First-principles data

## V₂Co (#69)
MS1 results
D(E) averaged from about 0.2 eV below to about 0.2 eV above EF: 1.175 states/eV per atom
Fermi velocity averaged over the Fermi surface: 3.091 10⁵ m/s

## Y₂Co₂Cu (#71)
HSE06 results
remark: doubtful: the cell isn't fully relaxed
D(E) averaged from about 0.2 eV below to about 0.2 eV above EF: 0.499 states/eV per atom
spin polarization near EF: -15.91 %
largest atomic spin magnetic moment: 1.741 Bohr magnetons

## MgScPtRh (#216)
rSCAN results
remark: doubtful: the average over energy may be far from the value at the Fermi level itself, and can even change the other way
D(E) averaged from about 0.2 eV below to about 0.2 eV above EF: 0.458 states/eV per atom

## Nb₂Ti₃Ir (#166), on the lattice of Zr2Ti3Ir
HISS results
D(E) averaged from about 0.2 eV below to about 0.2 eV above EF: 0.544 states/eV per atom

## TiSe (P63/mmc), +0.5% uniaxial strain along [0001]
LDA (VWN) results
D(E) averaged from about 0.2 eV below to about 0.2 eV above EF: 0.558 states/eV per atom
Fermi velocity averaged over the Fermi surface: 2.481 10⁵ m/s

## HfTi₃CN₃ (#221)
PBEsol results
D(E) averaged from about 0.2 eV below to about 0.2 eV above EF: 0.339 states/eV per atom
Voigt–Reuss–Hill shear modulus: 204.2 GPa
Hill-averaged Young's modulus: 494.9 GPa
c11: 638.2 GPa
c12: 110.3 GPa
c44: 171.9 GPa

## Cu4Si (I4/m), +2.25% uniaxial strain along [001]
WC results
D(E) averaged from about 0.2 eV below to about 0.2 eV above EF: 0.269 states/eV per atom

## BaAl₂AuZn (#107)
r²SCAN+rVV10 results
D(E) averaged from about 0.2 eV below to about 0.2 eV above EF: 0.480 states/eV per atom

## ordered Hf₀.₅Ti₀.₅SeTe (#10), -1% uniaxial strain along [010]
rVV10 results
D(E) averaged from about 0.2 eV below to about 0.2 eV above EF: 0.309 states/eV per atom
elastic strain energy: 0.405 meV per atom
uniaxial stress (+ tensile, − compressive): -0.670 GPa

## NbSi2C3 (I-4m2)
LDA results
D(E) averaged from about 0.2 eV below to about 0.2 eV above EF: 0.446 states/eV per atom

## ordered Mg₀.₅Zn₀.₅Y (#225)
HSE06 results
D(E) averaged from about 0.2 eV below to about 0.2 eV above EF: 0.814 states/eV per atom
Fermi velocity averaged over the Fermi surface: 3.431 10⁵ m/s
Voigt–Reuss–Hill shear modulus: 26.94 GPa
Hill-averaged Young's modulus: 68.58 GPa
c11: 66.14 GPa
c12: 42.32 GPa

## WV₂C₂ (#166)
optB86b-vdW results
D(E) averaged from about 0.2 eV below to about 0.2 eV above EF: 0.732 states/eV per atom

## VCr3 (Immm)
LDA results
D(E) averaged from about 0.2 eV below to about 0.2 eV above EF: 0.558 states/eV per atom
Fermi velocity averaged over the Fermi surface: 5.252 10⁵ m/s

## Ba₂Rh₂Zn (#166)
LDA results
remark: doubtful
D(E) averaged from about 0.2 eV below to about 0.2 eV above EF: 0.714 states/eV per atom

## Ca₂CuAuN (#123)
OFR2 results
D(E) averaged from about 0.2 eV below to about 0.2 eV above EF: 0.442 states/eV per atom

## CaFe₂Si₂N (#139)
r2SCAN results
D(E) averaged from about 0.2 eV below to about 0.2 eV above EF: 0.285 states/eV per atom
spin polarization near EF: -16.32 %
largest atomic spin magnetic moment: 1.955 Bohr magnetons

## Sc₆Ga₂N (#225)
AM05 results
D(E) averaged from about 0.2 eV below to about 0.2 eV above EF: 0.868 states/eV per atom

## Y2Fe2CSi2 (C2/m), at 6 GPa
r²SCAN+SOC results
D(E) averaged from about 0.2 eV below to about 0.2 eV above EF: 0.424 states/eV per atom

## Mg₃Rh₂Au (#65)
AM05 results
D(E) averaged from about 0.2 eV below to about 0.2 eV above EF: 0.243 states/eV per atom

## InNi₂Sn (#123), on the lattice of PdNi2Sn
LDA results
D(E) averaged from about 0.2 eV below to about 0.2 eV above EF: 0.394 states/eV per atom
Fermi velocity averaged over the Fermi surface: 6.647 10⁵ m/s
largest atomic spin magnetic moment: 0.000 Bohr magnetons

## Pt₄Zn (#87)
HSE06 results
D(E) averaged from about 0.2 eV below to about 0.2 eV above EF: 0.544 states/eV per atom
Voigt–Reuss–Hill shear modulus: 63.96 GPa
Hill-averaged Young's modulus: 175.7 GPa
c11: 292.6 GPa
c12: 196.7 GPa
c13: 202.5 GPa

## ordered Ge₀.₅Sn₂.₅C (#160)
optPBE-vdW results
D(E) averaged from about 0.2 eV below to about 0.2 eV above EF: 0.317 states/eV per atom

## ordered Sn₀.₃₇₅Si₀.₆₂₅ (#160)
rev-vdW-DF2 results
D(E) averaged from about 0.2 eV below to about 0.2 eV above EF: 0.030 states/eV per atom
Voigt–Reuss–Hill shear modulus: 40.06 GPa
Hill-averaged Young's modulus: 98.30 GPa
c11: 117.1 GPa
c12: 33.40 GPa
c13: 27.31 GPa

## CrSn₂ (#180)
PBEsol results
remark: not the ground state
D(E) averaged from about 0.2 eV below to about 0.2 eV above EF: 0.741 states/eV per atom
spin polarization near EF: 11.51 %
Voigt–Reuss–Hill shear modulus: 32.43 GPa
Hill-averaged Young's modulus: 83.34 GPa
c11: 111.4 GPa
c12: 48.25 GPa

## MgRhGa (#189)
r2SCAN results
D(E) averaged from about 0.2 eV below to about 0.2 eV above EF: 0.358 states/eV per atom

## YHf₂ (#166)
optB86b-vdW results
D(E) averaged from about 0.2 eV below to about 0.2 eV above EF: 1.226 states/eV per atom
Fermi velocity averaged over the Fermi surface: 2.844 10⁵ m/s

## ordered WSi₀.₅Ge₀.₅ (#65)
HSE06 results
D(E) averaged from about 0.2 eV below to about 0.2 eV above EF: 0.539 states/eV per atom
Fermi velocity averaged over the Fermi surface: 8.049 10⁵ m/s

## B20 PtAl (#198), +2.4% uniaxial strain along [111]
LDA results
D(E) averaged from about 0.2 eV below to about 0.2 eV above EF: 0.213 states/eV per atom

## Au₃Pd₂In (#187)
PBEsol results
D(E) averaged from about 0.2 eV below to about 0.2 eV above EF: 0.411 states/eV per atom
Voigt–Reuss–Hill shear modulus: 34.34 GPa
Hill-averaged Young's modulus: 95.93 GPa
c11: 173.3 GPa
c12: 133.3 GPa
c13: 134.2 GPa

## Ti₄NbCo₅ (#123), at 4.5 GPa
PBEsol results
D(E) averaged from about 0.2 eV below to about 0.2 eV above EF: 0.996 states/eV per atom
spin polarization near EF: 10.05 %
largest atomic spin magnetic moment: 0.724 Bohr magnetons

## Mo3Cr (Pm-3n)
M06-SX results
D(E) averaged from about 0.2 eV below to about 0.2 eV above EF: 0.194 states/eV per atom

## Y₄NO₃ (#221)
HSE12s+SOC results
D(E) averaged from about 0.2 eV below to about 0.2 eV above EF: 0.233 states/eV per atom